2H-phase WS2 (P63/mmc) with 12.5% substitution of Ta for W (dopant density 2.3×10²¹ cm⁻³) (bulk layered material, ordered neutral dopants, lattice constants fixed at pristine r2SCAN+rVV10 values, SOC neglected) was studied in HSE06 on r²SCAN+rVV10 geometries (remark: not checked against measurements), where its ratio of free-hole concentration to dopant concentration equals 1 and its theoretical undoped host band gap equals 1.576 eV.
diamond (Fd-3m) with B on 1.56% of the C sites (2.8×10²¹ cm⁻³) (periodic array of neutral dopants, at the undoped r2SCAN lattice, no spin-orbit coupling) was studied in LAK on r²SCAN geometries (remark: not checked against measurements), where its ratio of free-hole concentration to dopant concentration equals 1.
Within TASK on r²SCAN+rVV10 geometries, 2H-MoS2 (P63/mmc) with P on 6.25% of the S sites (2.3×10²¹ cm⁻³) (bulk layered crystal, periodic array of neutral dopants, at the undoped r2SCAN+rVV10 lattice, no spin-orbit coupling) (remark: not checked against measurements) is found to have a ratio of free-hole concentration to dopant concentration of 1.
InP (F-43m) at a substitutional Cd doping level of 7.3×10²⁰ cm⁻³ (In-site dopant fraction x = 3.7%) (non-SOC calculation, ordered array of charge-neutral dopants, undoped r2SCAN+rVV10 cell parameters) was studied in TASK on r²SCAN geometries (remark: not checked against measurements), where its ratio of free-hole concentration to dopant concentration equals 1.
F-43m 3C-SiC with B impurities filling 3.7% of the Si sites (N_B = 1.8×10²¹ cm⁻³) (periodic dopants in the neutral charge state, lattice vectors of the r2SCAN-relaxed undoped host, spin-orbit effects omitted) was studied in r²SCAN (remark: not checked against measurements), where its ratio of free-hole concentration to dopant concentration equals 1.
2H-WS2 (P63/mmc) with As on 2.08% of the S sites (7.7×10²⁰ cm⁻³) (bulk layered crystal, periodic array of neutral dopants, at the undoped r2SCAN+rVV10 lattice, no spin-orbit coupling) was studied in r²SCAN on r²SCAN+rVV10 geometries (remark: not checked against measurements), where its ratio of free-hole concentration to dopant concentration equals 1.
SiGe (F-43m) at a substitutional B doping level of 2.2×10²⁰ cm⁻³ (Ge-site dopant fraction x = 0.926%) (ordered alloy phase, periodic dopants in the neutral charge state, undoped r2SCAN lattice vectors, spin-orbit effects omitted) was studied in LAK on r²SCAN geometries (remark: not checked against measurements), where its ratio of free-hole concentration to dopant concentration equals 1.
Within TASK on r²SCAN geometries, Al-substituted SiGe (F-43m, Ge-site dopant fraction 6.25%, dopant concentration 1.5×10²¹ cm⁻³) (ordered alloy phase, periodic dopants in the neutral charge state, undoped r2SCAN lattice vectors, spin-orbit effects omitted) (remark: not checked against measurements) is found to have a ratio of free-hole concentration to dopant concentration of 1.
C-substituted InAs (F-43m, As-site dopant fraction 6.25%, dopant concentration 1.1×10²¹ cm⁻³) (non-SOC calculation, ordered array of charge-neutral dopants, undoped r2SCAN+rVV10 cell parameters) was studied in HSE06 on r²SCAN geometries (remark: not checked against measurements), where its ratio of free-hole concentration to dopant concentration equals 1 and its theoretical undoped host band gap equals 0.382 eV.
Si3Ge (P-4m2) with B on 1.56% of the Ge sites (1.9×10²⁰ cm⁻³) (ordered alloy, periodic array of neutral dopants, at the undoped r2SCAN lattice, no spin-orbit coupling) was studied in TASK on r²SCAN geometries (remark: not checked against measurements), where its ratio of free-hole concentration to dopant concentration equals 1.
B-doped Si3Ge (P-4m2, 0.694% of Si sites substituted, 2.5×10²⁰ cm⁻³) (ordered alloy, periodic array of neutral dopants, site beside 4 Si, at the undoped r2SCAN lattice, site symmetry -42m, no spin-orbit coupling) was studied in r²SCAN (remark: not checked against measurements; another form is close in energy, and other methods may prefer it), where its ratio of free-hole concentration to dopant concentration equals 1.
2H-phase WS2 (P63/mmc) with 6.25% substitution of As for S (dopant density 2.3×10²¹ cm⁻³) (bulk layered material, ordered neutral dopants, lattice constants fixed at pristine r2SCAN+rVV10 values, SOC neglected) was studied in r²SCAN on r²SCAN+rVV10 geometries (remark: not checked against measurements), where its ratio of free-hole concentration to dopant concentration equals 1.
Within TASK on r²SCAN+rVV10 geometries, phosphorus-doped 2H-WSe2 (P63/mmc) at a doping level of 5.0×10²⁰ atoms/cm³ (1.56% Se-site substitution) (bulk layered material, ordered neutral dopants, lattice constants fixed at pristine r2SCAN+rVV10 values, SOC neglected) (remark: not checked against measurements) is found to have a ratio of free-hole concentration to dopant concentration of 1.
Within HSE06 on r²SCAN geometries, InP (F-43m) at a substitutional Mg doping level of 7.3×10²⁰ cm⁻³ (In-site dopant fraction x = 3.7%) (non-SOC calculation, ordered array of charge-neutral dopants, undoped r2SCAN+rVV10 cell parameters) (remark: not checked against measurements) is found to have a ratio of free-hole concentration to dopant concentration of 1 and a theoretical undoped host band gap of 1.401 eV.
Within r²SCAN on r²SCAN+rVV10 geometries, 2H-MoTe2 (P63/mmc) with Ta on 3.12% of the Mo sites (4.1×10²⁰ cm⁻³) (bulk layered crystal, periodic array of neutral dopants, at the undoped r2SCAN+rVV10 lattice, no spin-orbit coupling) (remark: not checked against measurements) is found to have a ratio of free-hole concentration to dopant concentration of 1.
SiGe (F-43m) with Ga on 3.12% of the Ge sites (7.3×10²⁰ cm⁻³) (ordered alloy, periodic array of neutral dopants, at the undoped r2SCAN lattice, no spin-orbit coupling) was studied in TASK on r²SCAN geometries (remark: not checked against measurements), where its ratio of free-hole concentration to dopant concentration equals 1.
Al-doped Si3Ge (P-4m2, 0.694% of Si sites substituted, 2.5×10²⁰ cm⁻³) (ordered alloy, periodic array of neutral dopants, site beside 2 Si and 2 Ge, at the undoped r2SCAN lattice, site symmetry mm2, no spin-orbit coupling) was studied in r²SCAN (remark: not checked against measurements; another form is close in energy, and other methods may prefer it), where its ratio of free-hole concentration to dopant concentration equals 1.
2H-WS2 (space group P63/mmc) doped with 2.3×10²¹ cm⁻³ vanadium occupying 12.5% of the tungsten sites (bulk layered material, ordered neutral dopants, lattice constants fixed at pristine r2SCAN+rVV10 values, SOC neglected) was studied in r²SCAN on r²SCAN+rVV10 geometries (remark: not checked against measurements), where its ratio of free-hole concentration to dopant concentration equals 1.
Within LAK on r²SCAN geometries, zinc-blende SiC (3C, F-43m) containing 4.5×10²⁰ Ga atoms/cm³ in place of 0.926% of the Si atoms (periodic dopants in the neutral charge state, lattice vectors of the r2SCAN-relaxed undoped host, spin-orbit effects omitted) (remark: not checked against measurements) is found to have a ratio of free-hole concentration to dopant concentration of 1.
Within LAK on r²SCAN geometries, GaAs (F-43m) at a substitutional Si doping level of 8.1×10²⁰ cm⁻³ (As-site dopant fraction x = 3.7%) (periodic dopants in the neutral charge state, lattice vectors of the r2SCAN-relaxed undoped host, spin-orbit effects omitted) (remark: not checked against measurements) is found to have a ratio of free-hole concentration to dopant concentration of 1.
Within r²SCAN, GaAs (F-43m) at a substitutional Be doping level of 6.9×10²⁰ cm⁻³ (Ga-site dopant fraction x = 3.12%) (periodic dopants in the neutral charge state, lattice vectors of the r2SCAN-relaxed undoped host, spin-orbit effects omitted) (remark: not checked against measurements) is found to have a ratio of free-hole concentration to dopant concentration of 1.
Within HSE06 on r²SCAN geometries, InP (F-43m) with Be on 6.25% of the In sites (1.2×10²¹ cm⁻³) (periodic array of neutral dopants, at the undoped r2SCAN+rVV10 lattice, no spin-orbit coupling) (remark: not checked against measurements) is found to have a ratio of free-hole concentration to dopant concentration of 1 and a theoretical undoped host band gap of 1.389 eV.
InAs (F-43m) at a substitutional Cd doping level of 5.6×10²⁰ cm⁻³ (In-site dopant fraction x = 3.12%) (non-SOC calculation, ordered array of charge-neutral dopants, undoped r2SCAN+rVV10 cell parameters) was studied in TASK on r²SCAN geometries (remark: not checked against measurements), where its ratio of free-hole concentration to dopant concentration equals 1.
Within LAK on r²SCAN geometries, GaN (space group P63mc) with 1.39% Mg occupancy of the Ga sites (6.1×10²⁰ Mg atoms per cm³) (periodic dopants in the neutral charge state, lattice vectors of the r2SCAN-relaxed undoped host, spin-orbit effects omitted) (remark: not checked against measurements) is found to have a ratio of free-hole concentration to dopant concentration of 1.